Calculated properties

* rhombohedral Bi2HgTe4 (R-3m, #166): vdW-DF3-opt2 formation energy -0.15 eV per atom
* Ni2RuZnGa2 (Pmma): DFT (r2SCAN) formation energy -0.34 eV per atom